First-principles data

When Mg3Be8Al6Ge2N16 (No. 12) is calculated with DFT-HSE06, the complexity factor of the electrons in HSE06 is 1, the electron mass in HSE06, in the lightest direction is 0.31 mₑ, the electron mass in HSE06, in the heaviest direction is 0.58 mₑ, the least vertical distance from the electrons' band to the next, near its edge, in HSE06 is 0.42 eV, the assured complexity factor of the electrons in HSE06 is 1 and the assured density-of-states mass of the electrons in HSE06 is 0.37 mₑ.

We ran DFT-r2SCAN on K5Li5Tl2Ba5Zn6GeF36 (No. 8) and found that its net moment is 0.00 μB per atom.